crystal, symmetry, system, experiment, functional, remark, result
Y2PtGa2 (010) surface, C2/m, 6.4 Å thick, -, HSE06, -, vacuum work function 3.8 eV
InGaSTe, P-6m2, "Bi-on-Te substitution, 1-in-8 replacement", -, rVV10, -, substitution energy 0.9 eV
calcium hexafluoroplatinate, R-3, "Cd-on-Ca substitution, 1-in-4 replacement", -, r2SCAN+D3(BJ)-ATM, -, substitution energy 5.4 eV
gamma-indium monoselenide, -, "Fe-on-Se substitution (site 1 of 2), 1-in-14 replacement", -, r2SCAN+rVV10, -, total magnetic moment per cell 4 Bohr magnetons; maximum spin magnetic moment on a single atom 3.424 Bohr magnetons
Al8N7P, Cm, "neutral N vacancy (site 6 of 7), 32-atom cell, from the pure elements", -, HSE06, doubtful: it includes the strain energy of another functional's geometry, defect formation energy 4.4 eV
Cu2ZnGeS3Te, Cm, "Mn-on-Cu substitution, 1-in-8 replacement", -, PBEsol, "doubtful: the moment doesn't fit the electron count, so bands are partly filled on this k-mesh", total magnetic moment per cell 4.219 Bohr magnetons; maximum spin magnetic moment on a single atom 3.683 Bohr magnetons
Ba2AgO4 (001) surface, I4/mmm, 19.3 Å thick, -, PBEsol, -, E_surf 0.5 J m⁻²
galena (lead sulfide), Fm-3m, "neutral interstitial Cu, 32-atom simulation cell", -, r2SCAN, -, greatest distance moved by any host atom 0.305 Å
Fe5Sn, P-3m1, -, -, PET-OMat-S (machine-learned potential), -, elastic modulus C44 52.93 GPa; isotropic Poisson ratio (VRH) 0.316; polycrystalline longitudinal sound velocity 4.744 km/s; vt (polycrystal) 2.462 km/s; elastic Debye temperature θD 348.6 K
Fe4Pt3Co, P-1, -, -, PBEsol, -, magnetization M 1.7 Bohr magnetons per atom
Au5Zn2Al2 (010) surface, C2/m, 8.7 Å thick, -, HSE06, -, computed band gap 0.0 eV
La2InGe, Amm2, "(010) surface, 4.6 Å film", -, HSEsol, doubtful: it includes the strain energy of another functional's geometry, E_surf 1.1 J m⁻²
BaP3, P21/c, -, -, HSE06, -, computed largest spacing between adjacent energy levels near the Fermi level 2.070 eV; computed energy separation between the highest filled and lowest empty states 2.070 eV
BeZn3SeS3, R3m, -, -, OFR2, -, formation energy -0.9 eV per atom
Sc2Fe4SiGeC2, Amm2, -, -, PBEsol, -, volume per atom 12 Å³ per atom
CrFeRh14, P4/mmm, -, -, PBEsol, -, mean density of states in a window of roughly ±0.4 eV centred on EF 1.241 states/eV per atom; spin polarization near the Fermi level 7.52 %; maximum spin magnetic moment on a single atom 2.794 Bohr magnetons
Pd4Te (001) surface, P-42_1c, 5.7 Å thick, -, PBEsol+DMFT, -, largest long-lived d-shell local moment in the paramagnetic state 0.052 Bohr magnetons; maximum instantaneous local moment of a d shell 0.676 Bohr magnetons; quasi-particle mass in units of the bare band mass 1.094
La6BiSb3Te2, P-1, "Ba-on-La substitution (next to 1 Bi, 3 Sb and 2 Te), 1-in-18 replacement", -, r2SCAN+SOC, doubtful: it includes the strain energy of another functional's geometry, substitution energy 0.2 eV
calcium metagermanate (11-20) surface, R-3, 7.7 Å thick, -, PBEsol, -, CBM depth below vacuum 3.3 eV
CaPdPtGe2, I-4m2, "(100) surface, 4.3 Å film", -, r2SCAN+SOC, -, mean density of states in a window of roughly ±0.2 eV centred on EF 0.614 states/eV per atom
Li2FeSiO4, Pmn21, "Cr substituting for Fe, 1 in 4", -, r2SCAN0, -, computed largest spacing between adjacent energy levels near the Fermi level 4.405 eV; computed energy separation between the highest filled and lowest empty states 4.405 eV; total magnetic moment per cell 16 Bohr magnetons; maximum spin magnetic moment on a single atom 3.513 Bohr magnetons
Ti2Sn, P6_3/mmc, "Pd-on-Sn substitution, 8.33% Pd-doped", -, HSE06, -, mean density of states in a window of roughly ±0.4 eV centred on EF 0.569 states/eV per atom
NaHClBr, Cm, -, -, HSE06, -, formation energy -1.1 eV per atom
Sc2BiSbTe6, -, sheet, -, r2SCAN, doubtful, ionization potential (IP) 6.1 eV
TiV2Mn (100) surface, Immm, 7.3 Å thick, -, SevenNet-0 (machine-learned potential), -, E_surf 2.7 J m⁻²
TaRuAu, I4mm, -, -, r2SCAN+rVV10+SOC, -, volume per atom 16 Å³ per atom
YNiGe, Pnma, "neutral Ge-site vacancy, 24-atom simulation cell", -, LDA, -, mean density of states in a window of roughly ±0.4 eV centred on EF 0.611 states/eV per atom
Ca2Pt4AgGa3, P-4m2, -, -, MS-B86bl, -, mean density of states in a window of roughly ±0.4 eV centred on EF 0.359 states/eV per atom
Fe3Ge, Pm-3m, -, "saturation moment per atom 1.65 μB (cubic L1_2 (ε1), 0 K)", PBEsol, -, magnetization M 1.6 Bohr magnetons per atom
BaPd2Ga, Pmmn, "neutral Ba-site vacancy, 32-atom simulation cell", -, r2SCAN, -, mean density of states in a window of roughly ±0.4 eV centred on EF 0.380 states/eV per atom
platinum, -, "Fe substitutional, 1-in-27 replacement", -, vdW-DF2, -, spin polarization near the Fermi level -7.08 %; maximum spin magnetic moment on a single atom 3.301 Bohr magnetons
NbTi5C6, P-3m1, "W-on-Ti substitution (site 1 of 3), 1-in-20 replacement", -, vdW-DF, -, mean density of states in a window of roughly ±0.4 eV centred on EF 0.261 states/eV per atom